Calculated properties

Q: What does r2SCAN give for MnFeHfN₃ (P3m1, no. 156)?
A: The calculated band gap is 0.13 eV.

Q: What does HSE06+D3 give for LaCr₃As₃ (P2₁/m, no. 11)?
A: The calculated band gap is 0.00 eV.

Q: What does HSE06 give for Cu2TlAs (I-42d)?
A: The calculated band gap is 0.00 eV.

Q: What does r2SCAN+U give for VSbO3 (Pnma)?
A: The calculated band gap is 0.50 eV.

Task: estimate the r2SCAN+U+rVV10 result for Y₂BiNiO₆ (P-1, no. 2).
Answer: calculated band gap 0.00 eV

Task: estimate the HSE06 result for Sc₂ZrS₄ (Cmmm, no. 65).
Answer: calculated band gap 0.00 eV

Q: What does HSE06 give for SbB₂O₂F₅ (P1, no. 1)?
A: The calculated band gap is 6.87 eV.

Task: estimate the HSE06 result for Be₄AlHC₂O (P6₃mc, no. 186).
Answer: calculated band gap 2.36 eV